First-principles data

| Compound | Symmetry | Functional | Result |
|---|---|---|---|
| Au4 Ca5 | P2₁/c, No. 14 | DFT (r2SCAN) | occupation n_5d per Au atom 9.9; gold 5d band centre (filled states only, Fermi level at zero) -4.82 eV |
| Mg5 Sc2 Zr1 | Amm2, No. 38 | DFT (r2SCAN) | occupation n_3d per Sc atom 2.1; scandium 3d band centre (filled states only, Fermi level at zero) -0.97 eV; occupation n_4d per Zr atom 3.7; zirconium 4d band centre (filled states only, Fermi level at zero) -1.04 eV |